Simulation summary

Compound & Symmetry & Theory & Result \\
\hline
high-k/metal gate stack of TiN over 1.8 nm HfO2 over 0.5 nm SiO2 with 3 N incorporated in the oxygen plane and 4 Re in the contact plane & - & VASP (PBE) & transistor threshold voltage V_TH 0.219 V; decimal logarithm of the gate-oxide leakage current density -2.33 A/cm²; 2D carrier density in the channel 8.93 10¹²/cm²; effective work function φ_eff 4.41 eV \\
BaSrPt2 & Pmmn & r²SCAN+rVV10 & mean atomic volume 27.4 Å^3/atom \\
H–Si–Si–CCH dimers at −0.5% strain & - & DFT (PBE) & strain and steric energy 0.03 eV per dimer; ionisation energy I 4.10 eV \\
monoclinic Ag2Si2O5 & Pc & r2SCAN meta-GGA & optical dielectric constant calculated with r2SCAN 3.16 \\